Ag2 Ba1 In2 Mg1 [P-3m1]; HSE06; bulk modulus 43 GPa
Cu1 Hf1 Li1 S4 Zn1 [P222]; r2SCAN; bulk modulus 61 GPa
Cr1 N4 Ta4 W3 [I4mm]; HSE06; bulk modulus 344 GPa
Mo2 Rh1 Ti2 [I4/mmm]; PET-OMat-S (machine-learned potential); bulk modulus 193 GPa
Fe5 Ru1 Si3 Ti3 [Imm2]; SevenNet-l3i5 (machine-learned potential); bulk modulus 228 GPa
Ta3In [P4/mmm]; PBEsol; bulk modulus 169 GPa
S1 Sb1 Se1 Sn1 Y4 [P2/m]; PET-OMat-S (machine-learned potential); bulk modulus 64 GPa
N5 Sc4 Ti1 [I4/mmm]; PET-OMAD-S (machine-learned potential); bulk modulus 213 GPa
Ag2Al2STe3 [C2]; MACE-MPA-0 (machine-learned potential); bulk modulus 41 GPa
Ag1 Cu5 Sb2 Sn2 [Pm]; PBEsol; bulk modulus 98 GPa
Ac1 La1 Se1 Te3 Tl2 [Pm]; r2SCAN; bulk modulus 28 GPa
FePt4Pd4 [I4/mmm]; PBEsol; bulk modulus 237 GPa
Cs2Na4CuAgO4 [Cmmm]; PBEsol (remark: doubtful: it relaxed to a cell whose proportions differ from the given one's by over 8%); bulk modulus 39 GPa
Ca1 N6 Zr5 [C2/m]; PBEsol; bulk modulus 241 GPa
Co3 Ir1 Pd2 Y8 [Pm]; PET-OMat-S (machine-learned potential); bulk modulus 75 GPa
Hf2 N7 Nb3 Zr2 [C2/m]; PBEsol; bulk modulus 292 GPa